bare Ru(0001), reaction Pt(MeCp)Me3 → Pt(MeCp)Me2* + Me* (dissociative adsorption), 1.01 nm² cell by rev-vdW-DF2//r2SCAN+rVV10 (remark: r2SCAN+rVV10 missed its lab check on barriers; a barrierless path may exist; a lower path may exist; the path was followed in a higher electronic state) -> activation barrier (from the adsorbed state) 0.33 eV, transition-state energy (relative to the separated reactants) -0.57 eV, reverse barrier 0.25 eV, overall barrier (largest rise from any state to a later one) 0.33 eV
aq. reaction producing CH3COOH + GeH2(OH)(OGeH3) from CH3C(O)OOH + GeH2(OH)(GeH3), 1 M in pure H2O, no dissociation, no explicit solvent waters by ωB97M-V/SMD//B3LYP-D4 (remark: checked against only a few measurements) -> Gibbs energy of reaction at 25 °C -374.1 kJ/mol, electronic energy of reaction -379.8 kJ/mol
HfCp(NMe2)3 adsorbed on fluorinated β-Ga2O3(010), with 2.9 terminal F and 8.7 bridging F per nm², molecular adsorption, coverage 0.73 nm⁻² by HSE06-D3//r2SCAN+rVV10 (remark: not checked against measurements; the surface is metastable, as it has a lower form) -> adsorption energy (negative if bound) -3.16 eV
an extra La atom in hydrogenated amorphous silicon carbide (SiC:H) with 42% H, charge 0, mean over cells' lowest sites by DD-PBE0 on r2SCAN geometries (remark: not checked against measurements; the glass is a bond-switching model; charge or spin leaves the guest in some cells; the glass settled further in some cells) -> solution energy (against a free La atom) -2.83 eV
gas-phase reaction Al(CH3CH(CH2)CH3)2(N(CH3)2) → Al(CH3CH(CH2)CH3)(CH3CHCH2)(N(CH3)2) + CH3 by a collision-limit estimate on ωB97M-V//PBE0-D3(BJ) with Lindemann falloff (remark: not checked against measurements) -> log10 of an upper bound on the rate constant in s⁻¹ (300 °C, in 100 Pa of N2) -11.4
tetragonal P4mm PbTiO3(001) ferroelectric capacitor with Cr(001) electrodes under short-circuit boundary conditions, 17 cation layers, PbO-terminated, bcc Cr strained to match the film, abrupt interfaces, single domain by r2SCAN+rVV10 (remark: not checked against measurements; carriers spilled into the film in r2SCAN+rVV10, so barriers and fields reflect a pinned band edge, not the interface) -> out-of-plane zero-field polarization of the structure in the film's middle 93.1 μC/cm², electric displacement field in the film's middle 93.4 μC/cm²
model SiOCH: methylated a-SiO2, 2.8 Si-CH3 nm⁻², 1.4 OH nm⁻², SiH3(NSi2H6) adsorbed, cell footprint 1.45 nm² by transition-state theory on rev-vdW-DF2//r2SCAN+rVV10 (remark: not checked against measurements; one patch of a glass that a learned potential made; the slab may have a lower form) -> Arrhenius activation energy of molecular desorption (250 °C) 0.42 eV, log10 of the rate constant of molecular desorption in s⁻¹ (150 °C) 11.6, log10 of the rate constant of molecular desorption in s⁻¹ (250 °C) 12.6
non-crystalline InGaZnO4, Zn atom (bonded to 3 O; to 4 O without the defect; 2.11 Å from the defect) at an O vacancy (charge 0; the missing O was bonded to 2 Ga and 1 Zn; nearest metals Ga at 1.1 Å, Zn at 2.1 Å, Ga at 2.8 Å, Ga at 3.0 Å and Ga at 3.2 Å) by LAK on r2SCAN geometries (remark: such values missed their lab check; a learned potential made the glass) -> quadrupole coupling C_Q of ⁶⁷Zn 55.3 MHz
aqueous cleavage of the Si-Si bond of SiH(OSiH3)(SiH3)-SiH3 (a cluster model of silicon's native oxide) by HF, associative attack at 1 molar etchant, with 3 more water molecules included explicitly by PBE0-D3(BJ)/SMD//B3LYP-D4 (remark: this method missed its lab check) -> Gibbs energy barrier at 25 °C (largest rise from the reactants or any minimum reached first) 90.0 kJ/mol, log10 of the Eyring rate per bond in s⁻¹ (25 °C, 1 mol/L of etchant) -3.0
interstitial O in amorphous In-Ga-Zn-O with an In:Ga:Zn atomic ratio of 1:1:2, at a site where it rests at charge 0 as a peroxide ion, with O bonded to In at 2.17 Å, Zn at 2.25 Å, In at 2.31 Å, and O bonded to Zn at 1.95 Å, In at 2.12 Å by HISS (remark: a learned potential made the glass; not checked against measurements, and a related check on crystals missed; one site in one model) -> transition level below conduction band (0/-2) 1.66 eV, transition level above valence band (0/-2) 1.71 eV
aqueous [In(C6H6O7)(H2O)4]⁺ ion, pentagonal bipyramidal, singlet, ligand bound by 1 alcohol OH and 2 carboxyl O, protonated at carboxyl O and coordinated alcohol O; ligand, in any protonation state: citrate by B3LYP-D4/C-PCM with no outer waters -> highest harmonic wavenumber 3814 cm-1
free pair of neutral iodine and cesium atoms, lowest electronic state found, interaction energy divided by the bare nuclear Coulomb repulsion by scalar-relativistic r2SCAN (remark: not checked against measurements) -> screening function (1.4 Å apart) 0.00287, screening function (1.5 Å apart) 0.00222, screening function (1.6 Å apart) 0.00171, screening function (1.8 Å apart) 0.00102, screening function (2 Å apart) 0.000548, screening function (2.2 Å apart) 0.000234
an O vacancy with added F near the interface of amorphous HfO2 on amorphous In3GaZn2O8, 0.1 Å into the amorphous HfO2 from interface 1 by HSE (remark: one site in one model; a lower structure may be missing; not checked against measurements) -> binding energy (positive if bound) relative to interstitial F 5.7 Å into the amorphous HfO2 (Fermi level at the VBM of amorphous In3GaZn2O8) -0.99 eV, binding energy (positive if bound) relative to interstitial F 5.7 Å into the amorphous HfO2 (Fermi level at mid-gap of amorphous In3GaZn2O8) 0.21 eV, binding energy (positive if bound) relative to interstitial F 5.7 Å into the amorphous HfO2 (Fermi level at the CBM of amorphous In3GaZn2O8) 0.21 eV
isolated Br atom on a freestanding graphene monolayer with a single C vacancy defect by r2SCAN+rVV10 (remark: r2SCAN+rVV10 missed the one such barrier measured; the atom probably desorbs more easily than it passes) -> barrier to pass through the sheet from where it lands 5.43 eV
Si dangling bond back-bonded to one Ge, one O and one Si near the interface of HfO2/SiO2 on Si0.75Ge0.25(001) pseudomorphically strained to Si, 0.6 Å into the Si0.75Ge0.25 from interface 1, the upper (001) face of Si0.75Ge0.25 against SiO2, total charge 0, reaction: Si-H + H2O → Si-OH + H2 by HISS (remark: one path at one site in one model; the products have a lower arrangement; not checked against measurements) -> energy of the final state relative to the neutral passivated site alone and H2O in the gas 0.33 eV
In-Zn-O in the amorphous phase (In:Zn at. ratio 2:1), In atom (with a share of the trapped electrons; neighbours O at 2.08, 2.09, 2.24 and 2.29 Å; nearest metal Zn at 2.58 Å; 1.68 Å from the defect) at an O vacancy (charge 0; the missing O was bonded to 3 In and 1 Zn; nearest metals In at 1.7 Å, Zn at 1.8 Å, In at 2.2 Å, In at 3.0 Å and In at 3.3 Å) by LAK ΔSCF on r2SCAN geometries (remark: not checked against measurements; a learned potential made the glass; it may ionize in a larger cell) -> core-level In 3d binding-energy shift (relative to its element's mean in the defect-free film) -1.04 eV